DFT results

formula & symmetry & theory & magnetic moment [μB/atom] \\
\hline
Rb3Cu2HgF9 & P-3m1 & DFT-r2SCAN & 0.13 \\